crystal; space group; theory; result; measured
Mg₄IrAuSn₂; #187; PET-OMAD-S (machine-learned potential); "second-order elastic constant C44 26.62 GPa; Hill-averaged Poisson ratio 0.351; longitudinal sound speed in the polycrystalline material 3.910 km s⁻¹; isotropic aggregate VS 1.873 km s⁻¹; θD from the mean sound velocity 232.0 K"; -
Sr₂TiNbO₆; #87; PET-OMAD-S (machine-learned potential); "second-order elastic constant C44 77.54 GPa; Hill-averaged Poisson ratio 0.275; longitudinal sound speed in the polycrystalline material 7.267 km s⁻¹; isotropic aggregate VS 4.051 km s⁻¹; θD from the mean sound velocity 581.1 K"; -
NaBSiS₄; #82; PET-OMAD-S (machine-learned potential); "second-order elastic constant C44 15.17 GPa; Hill-averaged Poisson ratio 0.333; longitudinal sound speed in the polycrystalline material 5.367 km s⁻¹; isotropic aggregate VS 2.684 km s⁻¹; θD from the mean sound velocity 330.4 K"; -
Pd2Cu2InSn; I4mm; PET-OMAD-S (machine-learned potential); "second-order elastic constant C44 37.68 GPa; Hill-averaged Poisson ratio 0.381; longitudinal sound speed in the polycrystalline material 4.091 km s⁻¹; isotropic aggregate VS 1.795 km s⁻¹; θD from the mean sound velocity 238.2 K"; -
Ag3Ga; Pm-3m; DFT (PBEsol); "second-order elastic constant C44 45.93 GPa; Hill-averaged Poisson ratio 0.388; longitudinal sound speed in the polycrystalline material 3.834 km s⁻¹; isotropic aggregate VS 1.643 km s⁻¹; θD from the mean sound velocity 217.6 K"; -
HfTeH₂; #160; DFT-LDA; "second-order elastic constant C44 47.71 GPa; Hill-averaged Poisson ratio 0.237; longitudinal sound speed in the polycrystalline material 4.527 km s⁻¹; isotropic aggregate VS 2.657 km s⁻¹; θD from the mean sound velocity 371.7 K"; -
RbNa₂As; #225; AM05; "second-order elastic constant C44 7.75 GPa; Hill-averaged Poisson ratio 0.297; longitudinal sound speed in the polycrystalline material 3.181 km s⁻¹; isotropic aggregate VS 1.710 km s⁻¹; θD from the mean sound velocity 190.0 K"; -
CdZn₃S₃Se; #156; PET-OMAD-S (machine-learned potential); "second-order elastic constant C44 22.58 GPa; Hill-averaged Poisson ratio 0.326; longitudinal sound speed in the polycrystalline material 4.674 km s⁻¹; isotropic aggregate VS 2.376 km s⁻¹; θD from the mean sound velocity 285.9 K"; -
CaNbNO₂; #99; MACE-MPA-0 (machine-learned potential); "second-order elastic constant C44 48.72 GPa; Hill-averaged Poisson ratio 0.304; longitudinal sound speed in the polycrystalline material 6.160 km s⁻¹; isotropic aggregate VS 3.271 km s⁻¹; θD from the mean sound velocity 453.0 K"; -
RuRh₃; #123; PET-OMat-S (machine-learned potential); "second-order elastic constant C44 187.4 GPa; Hill-averaged Poisson ratio 0.250; longitudinal sound speed in the polycrystalline material 6.191 km s⁻¹; isotropic aggregate VS 3.576 km s⁻¹; θD from the mean sound velocity 490.8 K"; Rh0.75Ru0.25 (alloy, Fm-3m): Debye temperature = 396.9 K (calorimetric, from 1.4 to 4.2 K data, low-temperature specific heat)
GeHgS₂; #164; DFT (PBEsol); "second-order elastic constant C44 2.21 GPa; Hill-averaged Poisson ratio 0.340"; -
InBiTe2; R3m; DFT (PBEsol); "second-order elastic constant C44 21.15 GPa; Hill-averaged Poisson ratio 0.289; longitudinal sound speed in the polycrystalline material 2.676 km s⁻¹; isotropic aggregate VS 1.459 km s⁻¹; θD from the mean sound velocity 150.8 K"; -